Simulation summary

tetragonal Hf$_{3}$TaTi$_{4}$ (P4/mmm, no. 123)
functional: AM05
remark: doubtful: it includes the strain energy of another functional's geometry
enthalpy of formation: 0.09 eV per atom

tetragonal Hf$_{2}$Cu$_{2}$PbSiAs$_{2}$ (P$\bar{4}$m2, no. 115)
functional: r2SCAN+SOC
enthalpy of formation: -0.34 eV per atom

C6H12AgN2O8 (P-1)
functional: rVV10
enthalpy of formation: -0.57 eV per atom

cubic Pd$_{6}$Cu$_{2}$B (Fm$\bar{3}$m, no. 225)
functional: DFT (LDA)
remark: doubtful: it includes the strain energy of another functional's geometry
enthalpy of formation: -0.10 eV per atom

rhombohedral BaAu$_{2}$Si (R3m, no. 160)
functional: DFT-PBEsol
enthalpy of formation: -0.42 eV per atom

LaWO4 (Cmmm)
functional: DFT-HSE06
enthalpy of formation: -2.48 eV per atom

rhombohedral Ni$_{7}$Co (R$\bar{3}$m, no. 166)
functional: BEEF-vdW
enthalpy of formation: 0.09 eV per atom

1T-hafnium diselenide
functional: RPA@r2SCAN
enthalpy of formation: -1.49 eV per atom

hexagonal AgCuIn (P$\bar{6}$m2, no. 187)
functional: r2SCAN+rVV10
remark: doubtful: it includes the strain energy of another functional's geometry
enthalpy of formation: 0.07 eV per atom

monoclinic SrLi$_{2}$Se$_{2}$ (C2/c, no. 15)
functional: DFT-r2SCAN
remark: doubtful: it includes the strain energy of another functional's geometry
enthalpy of formation: -1.70 eV per atom

monoclinic LiCd$_{2}$GaSe$_{3}$S (Cm, no. 8), Cm order with 50% unlike pairs
functional: DFT-r2SCAN
enthalpy of formation: -0.90 eV per atom

trigonal SrCa$_{3}$Au$_{4}$ (P3m1, no. 156)
functional: DFT-PBEsol
enthalpy of formation: -0.54 eV per atom